Calculated properties

At the r2SCAN+rVV10 level, a supported Ag cluster of 6 atoms on α-SiO2(101) (cristobalite) with 4.9 single SiOH/nm² (lowest flat-lying form) (remark: the flat form isn't level) shows a shortest Ag-Ag distance within the cluster of 2.64 Å, a shortest distance to a surface H atom of 2.31 Å, a net Bader charge on the cluster of 0.16 e, a net Hirshfeld spin moment on the cluster of 0.0 μB and an adhesion energy against the free cluster frozen in this shape (positive if bound) of 1.54 eV.
According to DFT-LDA, an antiparallel bilayer of GaSe-type AlTe on InSe in AbbA CbbC stacking (sites lettered from the bottom, anions in capitals, strained to a common lattice) (remark: not checked against measurements) has an energy relative to AbbA BaaB stacking of -3.60 meV per unit cell, an interlayer spacing between the facing atomic planes of 3.038 Å, an electrostatic potential step (vacuum above minus below) of 190.9 mV, an interlayer shear mode of rigid layers of 15.5 cm-1 and an interlayer breathing mode of rigid layers of 23.6 cm-1.
According to optB88-vdW//rev-vdW-DF2, AlBr on Al-terminated Al3Ti(110) (remark: the same calculation in rev-vdW-DF2 missed its lab check on binding energies) has a harmonic free energy of adsorption at 10 Pa (200 °C) of -0.83 eV, a harmonic free energy of adsorption at 10 Pa (300 °C) of -0.59 eV and a harmonic free energy of adsorption at 10 Pa (400 °C) of -0.35 eV.
At the r2SCAN-D4//ωB97X-D3(BJ) level, the gas-phase dissociation LaCl2(NEtMe) → LaCl(NEtMe) + Cl (remark: not checked against measurements) shows a bond dissociation energy at 0 K of 5.36 eV.
According to rev-vdW-DF2//r2SCAN+rVV10, the reaction Ge (second layer) + Si (top layer) → Ge (top layer) + Si (second layer) (direct exchange between the top two layers; the two bonded atoms swap places directly, with no adatom or vacancy to help) on biaxially strained H-covered Si(001)-(2×1), ε = +3.0% (2.51 nm² cell) (remark: not checked against measurements) has an activation barrier of 3.24 eV and a reverse barrier of 3.12 eV.
At the a collision-limit estimate on ωB97M(2)//PBE0-D3(BJ) level, the gas-phase reaction GaH2Cl → GaHCl + H (remark: not checked against measurements) shows a log10 of an upper bound on the high-pressure rate constant in s⁻¹ (200 °C) of -19.5, a log10 of an upper bound on the high-pressure rate constant in s⁻¹ (300 °C) of -13.1 and a log10 of an upper bound on the high-pressure rate constant in s⁻¹ (400 °C) of -8.7.
According to r2SCAN meta-GGA, an O atom (bonded to 1 In and 3 Zn; 3.70 Å from the defect) at an O vacancy holding one H (charge -1; as H on metal; the missing O was bonded to 2 In and 1 Ga; nearest metals Zn at 1.7 Å, In at 2.0 Å, In at 2.5 Å, Zn at 3.0 Å and Ga at 3.5 Å) in amorphous InGaZnO4 quenched at 270 K/ps (remark: such values missed their lab check; a learned potential made the glass; it may ionize in a larger cell; metals trap two of the electrons, and in HSE06 such forms are almost never as stable as charge +1) has a quadrupole coupling C_Q of ¹⁷O of 2.56 MHz and a field-gradient asymmetry η of 0.82.
At the r2SCAN meta-GGA level, orthorhombic Pca2₁ Hf0.5Zr0.5O2 ((011) film at -3% biaxial strain, one quasi-random Hf16Zr16O64 cell, single domain, axis 1 the long one and 3 along the polarization as counted from fluorite) (remark: not checked against measurements) shows an elastic constant C44 of 86 GPa, an elastic constant C55 of 101 GPa and an elastic constant C66 of 145 GPa.
According to ωB97M-V//ωB97X-D3(BJ), the gas-phase dissociative electron attachment e⁻ + PCl2(OSiMe3) → PCl2 + OSiMe3⁻ (remark: not checked against measurements) has a thermochemical threshold energy at 0 K of 1.57 eV.
According to r2SCAN meta-GGA, C on O's site next to interstitial H in monoclinic HfO2 (P21/c) (on the O site with 3 Hf neighbours at a mean 2.08 Å, net spin 0 μB at charge +3 and 1 μB at charge +2, in a metastable form at charge +2) (remark: it has rearranged away from the named sites; one charge is never the lowest (negative U); the host also self-traps holes; from an extrapolated curve; such barriers missed their lab check, and real ones can be far lower) has a Marcus capture barrier (hole capture at charge +2) of 1.96 eV.
According to r2SCAN meta-GGA, an ordered alloy with Si on 1 of 8 Ga sites in GaAs (F-43m) (neutral Ga7SiAs8 cell of symmetry F-43m) has a mean lattice constant a (of the host's cell) of 5.679 Å and a volume change per Si atom (from the pure host) of 1.7 Å³.
According to r2SCAN with a full core hole, an O atom (of a hydroxyl; neighbours In at 2.27 Å (which has 6 O), In at 2.28 Å (6 O), In at 2.62 Å (6 O); H at 0.972 Å; 0.97 Å from the defect) at interstitial H (charge +1; as a hydroxyl; nearest metals In at 2.6 Å, In at 2.6 Å, In at 3.0 Å, Ga at 3.2 Å and In at 3.8 Å) in amorphous In-Ga-Zn oxide (In:Ga:Zn = 3:1:1) (1 eV broadening, energy scale calibrated to ZnO's measured peak) (remark: not checked against measurements; a learned potential made the glass) has a peak cross-section of the O K-edge absorption (1st of 2 peaks) of 1.93 Mb and a peak cross-section of the O K-edge absorption (2nd of 2 peaks) of 0.87 Mb.
According to PBE0-D3(BJ)//ωB97X-D3(BJ), e + HC3N → H + NCCC+ + 2e (dissociative ionization, gas phase) (parent molecule: cyanoacetylene) has a thermochemical threshold energy at 0 K of 17.20 eV.
At the transition-state theory on ωB97M(2)//ωB97M-V level, the gas-phase reaction GaBr3 + NH3 → GaBr2(NH2) + HBr (remark: not checked against measurements; the saddle lies below the separated products; the barrier from the reactants' complex may be much higher) shows a log10 of the rate per molecule in s⁻¹ under 100 Pa of the co-reactant (200 °C) of -3.1, a log10 of the rate per molecule in s⁻¹ under 100 Pa of the co-reactant (300 °C) of -2.0 and a log10 of the rate per molecule in s⁻¹ under 100 Pa of the co-reactant (400 °C) of -1.3.
At the r2SCAN+rVV10 level, monoclinic (P21/c) Hf0.5Zr0.5O2 with Zn on 3.12% of the cation sites and compensating vacancies on 1.56% of the O sites (stress-free, one quasi-random Zr16Hf15ZnO63 cell) shows a monoclinic angle of 99.3 degrees and a volume per cation site of 34.64 Å³.
According to r2SCAN on PBEsol geometries, titanium replacing molybdenum at the 71-degree mixed (1/2)⟨111⟩ dislocation in Mo (molybdenum) (Im-3m) (Burgers vector 1/2⟨111⟩, line along ⟨111⟩, glide plane (110), one defect per 8.1 Å of line) (remark: this method missed its lab check in other metals; only the best place tried, as it's hardly bound or is repelled) has a binding energy to the dislocation (positive if they attract) of 0.03 eV.
According to r2SCAN-D4//PBE0-D3(BJ), the gas-phase reaction BH2(NH2) → BH(NH2) + H (remark: not checked against measurements) has a bond dissociation enthalpy at 298 K of 421.9 kJ/mol.
According to one-shot HSE06 on r2SCAN+rVV10 orbitals and geometries, a freestanding (100) film of cubic-phase CeO2 (fluorite, space group Fm-3m) with a thickness of 2 cation layers (bare) (remark: not checked against measurements; it may have no barrier to the lower form; only metastable; the k-mesh can miss a band edge) has an ionisation energy (face with the higher vacuum level) of 7.06 eV and an ionisation energy (face with the lower vacuum level) of 7.02 eV.
According to rev-vdW-DF2//r2SCAN+rVV10, the etch step (*Si)2(*SiH)SiF + HF(g) → (*Si)2SiF2 + *SiH2 (HF breaking the Si-Si dimer bond; biaxially strained by -2%) on Si(100)-(2×1):H with one H on each dimer atom (1.14 nm² cell) (remark: r2SCAN+rVV10 missed its lab check on barriers) has an activation barrier (from the adsorbed state) of 1.41 eV, a transition-state energy (relative to the separated reactants) of 1.08 eV and a reverse barrier of 2.44 eV.
According to HSE06 hybrid DFT, Si DB with Si_2O backbonding near the HfSiO4/Si(001) interface (0.6 Å into the Si from interface 2, the lower (001) face of Si against HfSiO4) (remark: one site in one model; one charge is only metastable; a nearby site is lower; a lower state of another sort isn't counted; this method failed its lab check) has a vertical level above valence band of Si (charge -1 to 0) of 0.58 eV, a relaxation energy after the vertical transition (charge -1 to 0) of 0.57 eV and a mass-weighted displacement ΔQ between the charge states (0/-1) of 3.8 amu^½ Å.
According to DFT (PBEsol), Sc-doped, O-deficient Pca2_1 HfO2 with Sc on 6.25% of cation sites and O vacancies on 1.56% (charge-compensating) plus 3.12% (uncompensated) of the O sites (stress-free, one quasi-random Hf30Sc2O61 cell, uniform polarization reversal with the polar and spacer layers swapping roles) (remark: not checked against measurements) has an energy of the reversed state relative to the start, with the dopants left in place of 20.4 meV per formula unit and a spontaneous polarization (half the charge switched along c) of 53.9 μC/cm².
According to r2SCAN+rVV10, zinc blende Al0.83Sc0.17N with Ga on 8.33% of the cation sites (stress-free, one quasi-random Al36Sc8Ga4N48 cell) has a volume per cation site of 22.15 Å³.
According to CCSD(T)//ωB97X-D3(BJ), the gas-phase dissociative electron attachment e⁻ + PH2(NHtBu) → PH(NHtBu) + H⁻ (remark: not checked against measurements) has a thermochemical threshold energy at 0 K of 2.46 eV.
At the r2SCAN + Landauer transport level, Mn substituting for Co at the Σ11 (113)[1-10] symmetric tilt grain boundary in fluorite CoSi2 (2.13 solute atoms per nm²) (remark: this method missed its lab check on pure metals' clean boundaries; the functionals differ widely on the added resistance; what a magnetic solute adds depends strongly on the functional; the functionals differ on the solute's moment; may not be converged) shows a specific resistance added to the clean boundary's of -0.1 fΩ m², a specific resistance of 1.88 fΩ m², a mean electron reflection probability of 60.2 % and a Landauer conductance per area of 0.3194 ×10¹⁵ S/m².